Computed values

With PBEsol on r2SCAN geometries, we obtain for H on O's site (2.1 Å into the amorphous HfO2 from the electrode's outer plane; nearest its centre are H at 0.0 Å, Hf at 2.0 Å and Hf at 2.1 Å) in a stack of pair of (001) TiN electrodes separated by amorphous HfO2 and amorphous SiO2 (stack enriched in O by 1.7 atoms/nm²) (remark: atoms' shifts narrowly missed their lab check; one small model of the interface) a mean initial-state Ti 2p core-electron binding energy shift (ΔCEBE) induced by the defect on 2 atoms lying 3.5 Å from its centre of 0.01 eV.

Calculations on interstitial H (1.7 Å into the monoclinic HfO2(010) from the electrode's outer plane; nearest its centre are H at 0.0 Å, Ti at 1.8 Å and Hf at 2.1 Å) in a stack of MIM structure with a monoclinic HfO2(010) dielectric and TiN(001) electrodes with PBEsol on r2SCAN geometries (remark: atoms' shifts narrowly missed their lab check; one small model of the interface; the stack has a lower, rebuilt form; includes a wider rearrangement of the stack; atoms move off their sites) yield a Ti 2p ΔBE due to the defect (initial state, single atom, r = 3.3 Å from the defect centre) of 0.07 eV, an O 1s ΔBE due to the defect (initial state, single atom, r = 3.4 Å from the defect centre) of -0.16 eV, a Ti 2p ΔBE due to the defect (initial state, single atom, r = 3.4 Å from the defect centre) of 0.04 eV and an O 1s ΔBE due to the defect (initial state, single atom, r = 3.5 Å from the defect centre) of -0.55 eV.

With PBEsol on r2SCAN geometries, we obtain for O on C's site (2.1 Å into the electrode from the electrode's outer plane; nearest its centre are O at 0.0 Å, Ti at 2.0 Å and Ti at 2.0 Å) in a stack of monoclinic HfO2(001) between Ti3AlC(001) electrodes (remark: atoms' shifts narrowly missed their lab check; one small model of the interface; the stack's own moments are left out) a mean initial-state Ti 2p core-electron binding energy shift (ΔCEBE) induced by the defect on 3 atoms lying 2.0 Å from its centre of 0.18 eV, a defect-induced initial-state Ti 2p binding-energy shift for one atom 2.1 Å from the defect center (3rd highest value among 3 site types at that distance) of 0.01 eV, a defect-induced Ti 2p XPS binding energy shift in the initial-state approximation for an atom located 2.1 Å from the center of the defect, ranked 2nd of the 3 types there in descending order of value of 0.10 eV, an initial-state ΔBE(Ti 2p) due to the defect (single atom, highest ΔBE of 3 site types 2.1 Å from defect center) of 0.16 eV, a defect-induced Al 2p BE shift without final-state effects (one atom 3.4 Å from the defect center, lower signed value of the 2 site types there) of -0.01 eV and an initial-state ΔBE(Al 2p) due to the defect (single atom, higher ΔBE of 2 site types 3.4 Å from defect center) of 0.07 eV.

Calculations on an N vacancy (4.2 Å into the electrode from the electrode's outer plane; nearest its centre are Ti at 2.1 Å, Ti at 2.2 Å and Ti at 2.2 Å) in a stack of metal-insulator-metal stack (amorphous SiO2, TiN(001) electrodes, O excess of 1.7 atoms/nm²) with PBEsol on r2SCAN geometries (remark: atoms' shifts narrowly missed their lab check; one small model of the interface) yield a Ti 2p ΔBE due to the defect (initial state, single atom, r = 2.1 Å from the defect centre) of -0.40 eV, a defect-induced Ti 2p BE shift without final-state effects (one atom 2.2 Å from the defect center, lower signed value of the 2 site types there) of -0.40 eV, an average initial-state Ti 2p BE shift due to the defect for the 4 atoms in the higher-valued of 2 groups 2.2 Å from its center of -0.27 eV, an initial-state N 1s binding-energy shift caused by the defect (mean over 4 atoms 3.0 Å from the defect's centre, the 3rd highest in value of 3 sorts there) of -0.04 eV, an initial-state N 1s binding-energy shift caused by the defect (mean over 6 atoms 3.0 Å from the defect's centre, the 2nd highest in value of 3 sorts there) of 0.04 eV and an initial-state ΔBE(N 1s) due to the defect (single atom, highest ΔBE of 3 site types 3.0 Å from defect center) of 0.08 eV.

With PBEsol on r2SCAN geometries, we obtain for interstitial O (1.9 Å into the amorphous ZrO2 from the electrode's outer plane; nearest its centre are O at 0.0 Å, Ti at 2.0 Å and Ti at 2.0 Å) in a stack of metal-insulator-metal stack (amorphous ZrO2, TiN(001) electrodes, O excess of 5.2 atoms/nm²) (remark: atoms' shifts narrowly missed their lab check; one small model of the interface; includes a wider rearrangement of the stack) a defect-induced Ti 2p BE shift without final-state effects (one atom 2.0 Å from the defect center, lower signed value of the 2 site types there) of 0.11 eV, an initial-state ΔBE(Ti 2p) due to the defect (single atom, higher ΔBE of 2 site types 2.0 Å from defect center) of 0.31 eV, a Zr 3d ΔBE due to the defect (initial state, single atom, r = 2.2 Å from the defect centre) of 0.04 eV, an O 1s ΔBE due to the defect (initial state, single atom, r = 2.4 Å from the defect centre) of -0.22 eV, a N 1s ΔBE due to the defect (initial state, single atom, r = 2.5 Å from the defect centre) of -0.06 eV and a mean initial-state O 1s core-electron binding energy shift (ΔCEBE) induced by the defect on 2 atoms lying 2.5 Å from its centre of -0.01 eV.

With PBEsol on r2SCAN geometries, we obtain for interstitial C (1.4 Å outside the electrode's outer plane that the polarization points towards; nearest its centre are C at 0.0 Å, Ti at 2.1 Å and Hf at 2.1 Å) in a stack of orthorhombic Hf0.5Zr0.5O2 between TiN(111) electrodes with 5.6 more O per nm² (remark: atoms' shifts narrowly missed their lab check; one small model of the interface; the oxide has a head-to-head domain wall; includes a wider rearrangement of the stack) a Ti 2p ΔBE due to the defect (initial state, single atom, r = 2.1 Å from the defect centre) of -0.28 eV, a Hf 4f ΔBE due to the defect (initial state, single atom, r = 2.1 Å from the defect centre) of -0.82 eV, a mean initial-state Ti 2p core-electron binding energy shift (ΔCEBE) induced by the defect on 2 atoms lying 2.2 Å from its centre of -0.04 eV, a Hf 4f ΔBE due to the defect (initial state, single atom, r = 2.2 Å from the defect centre) of -0.34 eV, a defect-induced O 1s BE shift without final-state effects (one atom 2.9 Å from the defect center, lower signed value of the 2 site types there) of -0.33 eV and an initial-state ΔBE(O 1s) due to the defect (single atom, higher ΔBE of 2 site types 2.9 Å from defect center) of -0.08 eV.